Formula; Space group; Functional; Calculated smallest direct band-gap energy Eg,dir [eV]
Cu₂SiSe₃; Cc; HSE06; 1.45